First-principles data

crystal, symmetry, system, functional, remark, result
ScPdCuSn, F-43m, "(1 1 0) surface plane, film 9.1 angstroms in thickness", r²SCAN, -, avg. NN distance r_NN 2.700 angstrom; height difference between the highest and lowest nuclei in the film 7.878 angstrom; min. internuclear distance 2.675 angstrom
Y2Nb2C3, P-1, "neutral yttrium on the niobium site (Y_Nb), supercell size: 35 atoms, reference: pure elements", HSE, doubtful: it includes the strain energy of another functional's geometry, E_form 0.94 eV
ordered YTa0.5Nb0.5Si, P-4m2, "neutral native niobium interstitial (Nb_i), 24-site supercell", r²SCAN, -, max. displacement of host atoms 0.341 angstrom
ordered Ga0.4Al0.6, R-3m, "(10-11) surface plane, film 10.0 angstroms in thickness", r²SCAN, -, computed band-gap energy 0.00 eV
Ta3Pt4, I4/mmm, "(1 1 0) surface plane, film 4.7 angstroms in thickness", GGA-PBEsol, doubtful, density of states N(E) averaged over approximately E_F ± 0.2 eV 0.665 states/eV per atom
Ag2Cu3F8, C2/m, "(1 1 0) surface plane, film 5.1 angstroms in thickness", PBEsol+U, doubtful, vacuum work function 6.03 eV
H2Cd2O3, P-3m1, "sheet, 1 layer", MGGAC, -, E_vac − E_VBM 4.19 eV
CoPdZn2, P4/mmm, "(1 1 0) surface plane, film 8.2 angstroms in thickness", GGA-PBEsol, -, vacuum work function 4.63 eV
Hf3Pt2NiAl3, P-62m, "(10-10) surface plane, film 18.3 angstroms in thickness", HSE, doubtful: it includes the strain energy of another functional's geometry, surface formation energy 2.25 J/m^2
ordered Mg0.2Cd0.8Se0.4Te0.6, Cm, -, MACE-MPA-0+D3(BJ) (machine-learned potential), -, formation enthalpy -0.54 eV per atom
HfTaNbWC4, Cm, -, vdW-DF2, -, computed band-gap energy 0.00 eV
CsEuS2, R-3m, "(11-20) surface plane, film 8.3 angstroms in thickness", r²SCAN, -, net spin moment 1.50 μB/atom
TiMn3, P3m1, "neutral manganese vacancy defect (Vac_Mn) (site 1 of 5), 36-site supercell", vdW-DF2, -, density of states N(E) averaged over approximately E_F ± 0.4 eV 1.305 states/eV per atom; spin polarisation near the Fermi level 0.33 %; cell spin magnetic moment 5.501 μB; largest local magnetic moment (spin contribution) 2.450 μB
CoNi2Si3, P4/mmm, -, rSCAN, -, computed band-gap energy 0.00 eV
CsBr3, R-3m, "bromine-site sulfur (S_Br) (2-fold site), on 1 of 24 sublattice sites", r2SCAN+rVV10, -, cell spin magnetic moment 1 μB; largest local magnetic moment (spin contribution) 0.533 μB
SrZnGa, Imm2, "(100) surface, 4.6 Å film", r²SCAN, -, avg. NN distance r_NN 2.777 angstrom; height difference between the highest and lowest nuclei in the film 2.875 angstrom; min. internuclear distance 2.542 angstrom